Computed values

Experiment gives SiO2 (phase not stated) a formation enthalpy of -910.9 kJ/mol (298.15 K, solid). SiO2 (P213, cubic) was studied in r²SCAN, where its energy of formation equals -3.01 eV/atom.

C8H12I2 (C2/c, monoclinic) was studied in r2SCAN+rVV10, where its energy of formation equals -0.04 eV/atom.

the vanadium ruthenium arsenide VRuAs (P-62m, hexagonal) was studied in r²SCAN, where its energy of formation equals -0.43 eV/atom.

intermetallic Sc4Rh3Al (P4/mmm, tetragonal) was studied in r²SCAN, where its energy of formation equals -0.88 eV/atom.